Calculated properties

- CO2 (P42/mnm), at 4 GPa: HSE06+D3 lowest optical phonon at the zone centre (negative if imaginary) 134.6 cm⁻¹
- WCo4Al5 (P4/mmm): PBEsol lowest optical phonon at the zone centre (negative if imaginary) 81.99 cm⁻¹
- InAl4N2As3 (R3m): PET-OMat-S (machine-learned potential) lowest optical phonon at the zone centre (negative if imaginary) 39.30 cm⁻¹
- Pb5HgS3Te3 (P3m1): SevenNet-l3i5 (machine-learned potential) lowest optical phonon at the zone centre (negative if imaginary) -26.37 cm⁻¹